Calculated properties

Q: What does transition-state theory on optB88-vdW//r²SCAN+rVV10 give for the reaction [C5H9O2]* + Hf(NMe2)4 → NMe2* + [C5H9O2]Hf(NMe2)3 (Hf(NMe2)4 = tetrakis(dimethylamido)hafnium) at a full inhibitor layer of pivalic acid (bound by tBuCOOH + OH* → C5H9O2* + H2O; 2.8 per nm²) on amorphous SiO2 film surface with an areal OH density of 4.1/nm² (1.45 nm² supercell, gas pressure 10 Pa) (remark: not checked against measurements; an unconfirmed saddle; one patch of a glass that a learned potential made; the slab has a lower form; with estimated vibrations)?
A: The log10 of the rate constant of the reaction from the adsorbed state in s⁻¹ (250 °C) is -9.8.

Task: estimate the transition-state theory on optB88-vdW//r²SCAN+rVV10 result for the reaction [C3H4F3S]* + MoCl5 → Cl* + [C3H4F3S]MoCl4 at a full inhibitor layer of CF3C2H4SH (bound by CF3C2H4SH + NH2* → C3H4SF3* + NH3; 3.4 per nm²), less one molecule per cell, on amorphous Si3N4 with 4.3 NH2 and 4.3 NH per nm² (1.16 nm² cell, gas at 10 Pa) (remark: not checked against measurements; its edge-sharing tetrahedra may be unusually reactive; one patch of a glass that a learned potential made; the reference layer relaxed to a lower form; the slab has a lower form; with estimated vibrations).
Answer: log10 of the rate constant of the reaction from the adsorbed state in s⁻¹ (400 °C) 4.4